Q: What does rev-vdW-DF2 with HSE06 band edges give for Na on the Ga site (Na_Ga) in wurtzite gallium nitride (space group P6₃mc) (chemical potentials referenced to the elemental phases) (remark: not checked against measurements)?
A: The formation energy with the Fermi level at midgap is 4.28 eV and the most stable charge state with the Fermi level at midgap is -2 e.